Calculated properties

| crystal | system | method | remark | Ead (negative values indicate attraction to the surface) [eV] |
|---|---|---|---|---|
| N2 adsorbed on silicon (100)-(2×1) terminated with one F per dimer atom | non-dissociative adsorption, θ = 0.85 nm⁻² | rev-vdW-DF2//r²SCAN+rVV10 | not checked against measurements | -0.14 |